Calculated properties

Compound & System & Functional & Remark & Result \\
\hline
InGaZnO₄:Tl (R3m) at a doping concentration of 7.7×10²⁰ cm⁻³ (6.25% of Zn replaced) & crystal with Ga and Zn in separate layers, periodic array of neutral dopants, at the undoped r2SCAN lattice, no spin-orbit coupling & LAK on r²SCAN geometries & not checked against measurements; the Fermi level is uncertain & Fermi energy measured from the bottom of the conduction band 0.815 eV \\
2H-MoSe2 (P63/mmc) with I on 2.08% of the Se sites (6.7×10²⁰ cm⁻³) & bulk layered crystal, periodic array of neutral dopants, at the undoped r2SCAN+rVV10 lattice, no spin-orbit coupling & r²SCAN on r²SCAN+rVV10 geometries & not checked against measurements; the sampled k-points may miss some valleys & height of the Fermi level above the conduction band bottom in the undoped crystal with the same free-electron density and a uniform neutralising background 0.133 eV \\
Sn-substituted BAs (F-43m, 1.56% Sn occupancy on the B site, 5.7×10²⁰ cm⁻³) & periodic array of neutral dopants, at the undoped r2SCAN lattice, no spin-orbit coupling & HSE06 on r²SCAN geometries & not checked against measurements & Fermi energy measured from the bottom of the conduction band 0.178 eV \\
Zn₂SnO₄ (P₄₁₂₂) doped with 3.1×10^21 cm^-3 Cl on O sites (6.25% substitution) & periodic array of neutral dopants, site beside 3 Zn and 1 Sn, at the undoped r2SCAN lattice, no spin-orbit coupling & HSE06 on r²SCAN geometries & not checked against measurements & Fermi energy measured from the bottom of the conduction band 1.973 eV \\
cubic BN (F-43m) with Ge/(Ge+B) = 1.56% (1.3×10²¹ cm⁻³) & periodic array of neutral dopants, at the undoped r2SCAN lattice, no spin-orbit coupling & HSE06 on r²SCAN geometries & not checked against measurements & Fermi energy referenced to the CBM (RBA, dopant-free host, same electron density) 0.494 eV; DOS at the Fermi level in the rigid-band approximation (undoped host, same electron density) 4.2e+21 per eV per cm³ \\
As-doped InGaZnO₄ (R3m, 11.1% of Zn sites substituted, 1.4×10²¹ cm⁻³) & crystal with Ga and Zn in separate layers, periodic array of neutral dopants, at the undoped r2SCAN lattice, site symmetry 1, no spin-orbit coupling & r2SCAN & not checked against measurements; another form is close in energy, and other methods may prefer it & Fermi energy measured from the bottom of the conduction band 1.080 eV \\
rutile GeO2 (P42/mnm) with Cl on 2.08% of the O sites (1.5×10²¹ cm⁻³) & periodic array of neutral dopants, at the undoped r2SCAN lattice, no spin-orbit coupling & HSE06 on r²SCAN geometries & not checked against measurements & height of the Fermi level above the conduction band bottom in the undoped crystal with the same free-electron density and a uniform neutralising background 1.353 eV \\
hydrogen-doped GeO₂ in the rutile (P42/mnm) structure (H on 2.08% of O sites, 1.5×10²¹ H atoms per cm³) & periodic array of neutral dopants, at the undoped r2SCAN lattice, no spin-orbit coupling & HSE06 on r²SCAN geometries & not checked against measurements & Fermi energy referenced to the CBM (RBA, dopant-free host, same electron density) 1.302 eV; DOS at the Fermi level in the rigid-band approximation (undoped host, same electron density) 2.2e+21 per eV per cm³ \\